compound & system & theory & remark & energy of segregation from the same kind of site in bulk CuAl2 to the most stable site (negative if bound) [eV] \\
\hline
Ti_Al substitution at the (112)[1-10] STGB in θ-CuAl2 & solute coverage 1.21 atoms/nm² & RPBE & not checked against measurements; may include another fault beside the boundary; a lower structure may exist & -0.43 \\